First-principles data

According to ωB97M-V/C-PCM//B3LYP-D4, the aqueous cleavage of the Si-O bond of Si-OH at a corner of the cage Si4O6, whose other corners bear H (a cluster model of SiO2) by HF2⁻ (with 3 extra explicit water molecules and 1 M etchant, via an associative route) (remark: this method missed its lab check) has a ΔG of TS1 for Si-F bond formation at 25 °C with respect to the separate reactants of 35.2 kJ/mol, a ΔG(TS2) vs. separated reactants (Si–F formation, 3 H transfers, 25 °C) of 37.7 kJ/mol, a relative free energy at 25 °C of the adduct formed as the second intermediate, with the sum of the isolated reactants set to zero of -20.6 kJ/mol and a free energy at 25 °C of the third activated complex (cleavage of the Si-O bond) with the separated reactants taken as zero of 5.7 kJ/mol. According to binary-encounter-Bethe (BEB) theory on G0W0 levels//ωB97X-D3(BJ), gaseous MoCp2H2 (name: bis(cyclopentadienyl)dihydridomolybdenum) (remark: not checked against measurements) has a peak value of the total electron ionisation cross-section Q_ion of 32.6 Å² and a peak position of the electron-impact ionization cross section of 68 eV.